Calculated properties

At the DFT-PBEsol level, BaMn2As2 [I4/mmm] (+1% biaxial strain in the (100) plane) shows a cell volume per atom of 21 A^3/atom.
According to SevenNet-0 (machine-learned potential), Ba4Co2AuZn [P-6m2, hexagonal] has a Hill shear modulus of 2.88 GPa, an aggregate Young's modulus Y (VRH) of 7.90 GPa, a C11 of 13.72 GPa, a C12 of 7.34 GPa, a C13 of 7.55 GPa and a C33 of 23.16 GPa.
At the DFT-r2SCAN level, TiWNiAl5 [P2] shows a mean bond length between the W site and its 12 nearest neighbours of 2.743 Å.
At the DFT-PBEsol level, V4CrMn3 [P4/mmm, tetragonal] shows a mean density of states in a window of roughly ±0.2 eV centred on EF of 0.643 states/eV per atom.